According to DFT-PBEsol, ordered InAs0.5Sb0.5 (space group P-4m2, No. 115) (+3% equibiaxial strain in (001)) (remark: doubtful) has a strain energy of 9.950 meV atom⁻¹.
At the WC level, Mo2N3W (space group P63/mmc, No. 194) (-1.6% equibiaxial strain in (0001)) shows an average DOS within approximately ±0.4 eV of the Fermi level of 0.458 states/eV per atom.
At the DFT-HSE06 level, CdFeMg2O4 (space group P4/mmm, No. 123) shows a largest atomic spin magnetic moment of 3.439 Bohr magnetons.
At the PBE+D3 level, Sr2ZnTeO6 (space group C2/m) (+1.5% biaxial strain in the (001) plane) shows a conduction-band effective mass of 0.38 m_e.